Calculated properties

r2SCAN molecular dynamics gives one impact of a neutral 25 eV Ar atom on amorphous SiO₂ with 4.1 Si-CH₃ per nm² (θ = 0°, aim point 0.1 Å from the topmost Si atom, impact parameters 1.28 Å to H at 1.7 Å above the top and 1.40 Å to C at 0.8 Å above the top, T = 0 K) (remark: not checked against measurements; one trajectory, not a mean; a learned potential made the glass) a N_broken, slab bonds still broken between remaining atoms after relaxing of 0.00 and a count of newly formed bonds among the remaining slab atoms after relaxation of 0.00.
ωB97M-V/C-PCM//B3LYP-D4 gives the splitting of the germanium–hydrogen bond of GeH(SiH₃)₂–H (a cluster mimicking SiGe) by the NH₂O⁻ anion in water (with 3 extra water molecules treated explicitly, 1 mol L⁻¹ etchant, direct pathway involving no adduct) (remark: this method missed its lab check; the change with temperature is unreliable; ωB97M-V's barriers for Ge and SiGe are far above those from measured etch rates) a log₁₀(k_TST/s⁻¹) per bond (80 °C, [etchant] = 1 M) of -6.0.
HSE06 + transition-state theory with a kT/h prefactor predicts that a regular Al-O bond near the interface of Al2O3 on 4H-SiC(0001) (1.3 Å into the amorphous Al2O3 from interface 1, the Si face, (0001), of 4H-SiC against Al2O3, total charge 0, reaction: Al-O + H2O → Al-OH + H-O) (remark: one path at one site in one model; an end point may not be fully relaxed; r2SCAN's zero-point terms may not suit the hybrids; not checked against measurements) has a base-10 logarithm of the zero-point-corrected forward rate in s⁻¹ at 125 °C of -2.8, a base-10 logarithm of the zero-point-corrected forward rate in s⁻¹ at 400 °C of 3.8, a log10(k_rev/s⁻¹) with zero-point energy correction at 125 °C of 10.7 and a log10(k_rev/s⁻¹) with zero-point energy correction at 400 °C of 11.9.
r2SCAN+rVV10 with HSE06 band edges predicts that interstitial Mg in Ge4SeS3 in P-1 (an ordered alloy, with the pure elements as reservoirs) (remark: a lower state may be missing; the guest may have taken a host atom's site; not checked against measurements) has a defect formation energy at mid-gap of -0.08 eV and an energetically most favorable charge state, Fermi level halfway between VBM and CBM of 0.00 e.
r2SCAN+rVV10 gives the reaction Se-Se + HBr → Se-Br + H-Se of one molecule with one Se-Se bond in GeSe₂ with an amorphous structure (at one 2.35 Å bond picked as typical, with the attacked Se bonded to 1 Se and 1 Ge, and the leaving Se to 1 Se and 1 Ge at an angle of 91° to the bond, at the transition state) (remark: a learned potential made the glass) an atoms-in-molecules (AIM) charge on the Se undergoing attack of -0.17 e, a leaving Se Bader charge of 0.10 e, a net Bader charge on the reacting molecule's Br of -0.60 e and a transferred-H Bader charge of 0.02 e.
CCSD(T)//ωB97X-D3(BJ) gives gas-phase ligand exchange between TaHI₄ and AlH₃ to form TaH₂I₃ and AlH₂I (remark: not checked against measurements) a Δ_rH(298 K) of -13.2 kJ/mol.
DFT (r2SCAN) predicts that an O atom (bonded to 1 In and 1 Ga; to 2 In and 1 Ga without the defect; 3.92 Å from the defect) at interstitial H (charge -1; as a hydroxyl; nearest metals In at 2.6 Å, In at 2.7 Å, In at 2.7 Å, In at 3.0 Å and In at 3.1 Å) in a-In–Ga–Zn–O with cation ratio In:Ga:Zn = 4:1:1 (remark: not checked against measurements; a learned potential made the glass; it may ionize in a larger cell; metals trap two of the electrons, and in HSE06 such forms are almost never as stable as charge +1; without the cell's charged background, about 0.2 eV higher per unit of positive charge; with the core hole its sign may differ) has an O 1s binding energy shift without final-state effects, relative to the O average in the defect-free film of -0.89 eV and an initial-state O 1s core-level shift (CLS) from the same atom's binding energy in the pristine structure of -0.45 eV.
LAK on r2SCAN geometries gives an In atom (bonded to 6 O; to 5 O without the defect; 2.55 Å from the defect) at interstitial H (charge -1; as a hydroxyl; nearest metals In at 2.5 Å, In at 2.7 Å, In at 2.8 Å, Ga at 2.8 Å and Ga at 2.9 Å) in a-In–Ga–Zn–O with cation ratio In:Ga:Zn = 10:1:1 (remark: such values missed their lab check, which had only other elements; a learned potential made the glass; it may ionize in a larger cell; metals trap two of the electrons, and in HSE06 such forms are almost never as stable as charge +1) a ¹¹⁵In quadrupolar coupling constant C_Q of -210 MHz.
PBEsol ΔSCF on r2SCAN+rVV10 geometries gives a C atom (bonded to 3 H and C) of intact adsorbed BuPO3H2 on ZrO₂(1̄11) (monoclinic, hydroxylated, bridging OH at 4.5 nm⁻²) (θ = 0.75 nm⁻²) (remark: its lab check passed, but had no case like this; at best metastable, as a reacted form is lower) an E_B(C 1s) (adsorbate-free surface E_vac = 0, calibrated to one experimental line) of 290.09 eV.
hybrid DFT (HSE06) predicts that a substitutional In atom paired with a substitutional Au atom in Si (Q = +1, S = 1/2, point group ~Cs) has an integrated spin density summed over all Au sites of 0.14 electrons, an integrated spin density summed over all In sites of 0.01 electrons and an integrated spin density summed over all Si sites of 0.85 electrons.
r2SCAN+rVV10 gives the band of the umbrella of CH3 bonded to In (2 modes per cell) at the reacting site after the step InMe3 → InMe2* + Me* on p(2×2)-O on Ru(0001) at a quarter monolayer in hcp hollows (lateral cell size 1.0 nm²) (remark: not checked against measurements; the product may have lower forms) an out-of-plane IR intensity per cell of 0.1 km/mol.
HSE06 ΔSCF on r2SCAN+rVV10 geometries gives a C atom (in C3H7O; bonded to H, O and 2 C) of the adsorbed product of the step Ti(OiPr)4 → Ti(OiPr)3* + OiPr* on pristine monoclinic HfO₂(1̄11) (θ = 0.76 nm⁻²) (remark: not checked against measurements; the product may have lower forms) a core-level C 1s binding-energy shift (relative to C bonded to H, O and 2 C in gaseous Ti(OiPr)4) of -0.60 eV.
DFT (r2SCAN) predicts that a Ga atom (bonded to 4 O; 3.29 Å from the defect) at interstitial H (charge +1; as a hydroxyl; nearest metals Ga at 2.3 Å, Ga at 2.6 Å, In at 2.7 Å, Zn at 3.0 Å and Ga at 3.2 Å) in a-In–Ga–Zn–O with cation ratio In:Ga:Zn = 1:4:1 (remark: not checked against measurements; a learned potential made the glass; without the cell's charged background, about 0.2 eV higher per unit of positive charge; with the core hole its sign may differ) has a Ga 1s binding energy shift without final-state effects, relative to the Ga average in the defect-free film of 0.19 eV and an initial-state Ga 1s core-level shift (CLS) from the same atom's binding energy in the pristine structure of 0.16 eV.
ωB97M-V//ωB97X-D3(BJ) predicts that the reactant complex of the gas-phase reaction MoCp2 + SiH3NHSiH3 → MoH(N(SiH3)2)Cp2 (triplet; second reactant: a molecular model of an imide bridge; surface modeled: silicon nitride) (remark: not checked against measurements) has an enthalpy relative to the separated reactants at 298 K of -25.8 kJ/mol.
RPBE on r2SCAN geometries predicts that Ga at an interstitial site in Ti₂AlC in P6₃/mmc, no. 194 (remark: not checked against measurements) has a Ga defect formation energy (reference: elemental bulk Ga) of 0.44 eV.
HSE06 on r2SCAN geometries gives an O atom (bonded to 2 In and 2 Ga; to 2 In, 1 Ga and 1 Zn without the defect; 3.94 Å from the defect) at an O vacancy with one H 3.0 Å away (charge -1; as H on metal; the missing O was bonded to 1 In, 1 Ga and 1 Zn; the metals nearest to the vacant site are Zn at 1.6 Å, In at 2.0 Å, Ga at 2.5 Å, Zn at 3.1 Å and Zn at 3.5 Å) in amorphous InGaZnO₄ cooled from the melt at 270 K/ps (remark: such values missed their lab check; a learned potential made the glass; it may ionize in a larger cell; metals trap two of the electrons, and in HSE06 such forms are almost never as stable as charge +1; includes a lasting rearrangement of the glass) a ¹⁷O quadrupolar coupling constant C_Q of 1.39 MHz.
r2SCAN on r2SCAN+rVV10 geometries gives an O atom (in C12H10Co2O6; bonded to C; 4.1 Å above the adsorbate-free surface's top heavy atom) of reacted dicobalt hexacarbonyl tert-butylacetylene (rearranged) on clean AlN(101̄0) (θ = 0.59 nm⁻²) (remark: other products may be lower; less sure, as electrons probably drifted into a level that the hole pulls down) a net Bader charge of the core-ionized oxygen atom, core-hole charge included of -0.69 e and a Bader electron gain ΔN of the adsorbate in response to core ionization (overestimates the transferred charge) of 0.31.
DFT (r2SCAN) gives a free-standing 0.22 nm thick (110) film of Os2Al3 in I4/mmm (1 atomic layer, 300 K, current along [1-1-1]) (remark: not checked against measurements; magnetic here, unlike the bulk, perhaps spuriously) a conductance per unit width in the ballistic limit of 2.06 G₀/nm, a specific ballistic conductance G_b/A of 0.725 ×10¹⁵ S/m², a (G_bal/A)/(G_bal/A)_bulk of 2.42, a σ/σ_bulk (same constant τ) of 3.31 and a percentage of ballistic conductance carried by majority-spin electrons of 58 %.
RPBE//rev-vdW-DF2 predicts that the reaction Ir(hfac)(CO)2* → Ir(hfac)(CO)* + CO* on Ir(111) precovered with 1.2 hfac per nm² (1.61 nm² cell, hfac: hexafluoroacetylacetonate) has an E_a from the adsorbed reactant of 1.30 eV, an E_a,app (from the gas-phase reactant) of 0.82 eV and a ΔE_TS relative to the clean surface (gas-phase reference for both) of 0.66 eV.
hybrid DFT (HSE06) predicts that Y-site Hf paired with O-site F in cubic Y₂O₃ in Ia3̄, no. 206 (charge -2, spin 1, on the Y site with 6 O at a mean 2.28 Å, about C1 symmetry, nucleus: Y with 6 O at 2.28 to 2.35 Å, 3.75 Å from the atom with the most spin) (remark: hardly checked against measurements for such a metal; the orbital term is left out, and may be large; the isotropic part lacks core polarization) has a smallest-magnitude principal component of A(⁸⁹Y) of -19.4 MHz, a ⁸⁹Y HFC principal value (middle in magnitude) of -19.6 MHz and a ⁸⁹Y hyperfine A-tensor eigenvalue of largest magnitude of -22.7 MHz.
ωB97M-V/C-PCM//B3LYP-D4 predicts that In-O bond breaking by OH⁻(aq) in In₂O₃ modeled as an In(OH)₂(H₂O)-OIn(OH)₂(H₂O) cluster (microsolvated by 3 additional H2O, c(etchant) = 1 mol/L, bond hydrolysis) (remark: this method missed its lab check; the metal has fewer neighbors than in many solids, so may react far more easily than its film; the metal may hold too few waters; ωB97M-V's barriers on metals are below measured ones; forms with a further bridge, which can be much lower, were left out) has a ΔG‡(25 °C, largest rise from reactants or any earlier minimum) of 29.1 kJ/mol and a log₁₀(k_TST/s⁻¹) per bond (25 °C, [etchant] = 1 M) of 7.7.
optB88-vdW//rev-vdW-DF2 gives the reaction SiI₃N(CH₃)₂* → N(CH₃)₂* + SiI₃* on Mo/Si-terminated tetragonal MoSi₂(110) (remark: the same calculation in rev-vdW-DF2 missed its lab check) an E_a from the adsorbed reactant of 1.10 eV and an E_a,app (from the gas-phase reactant) of -1.81 eV.
DFT (r2SCAN) gives polar orthorhombic (Pca21) Hf0.5Zr0.5O2 with Zn on 3.12% of the cation sites and compensating vacancies on 1.56% of the O sites (clamped to the polar phase's (001) plane at -2% biaxial strain, in its own lowest orientation, one quasi-random Zr16Hf15ZnO63 cell) (remark: not checked against measurements) a computed band-gap energy (counting any defect levels) of 4.0 eV.
rev-vdW-DF2 gives the reaction SiH3CH3* → CH3* + SiH3* on Si-terminated IrSi(011) (axes b < a < c) precovered with 5.1 F per nm² (simulation cell of 1.57 nm² in the surface plane) (remark: not checked against measurements; it may split as it lands) a reaction energy at infinite separation of the adsorbed species of -0.70 eV.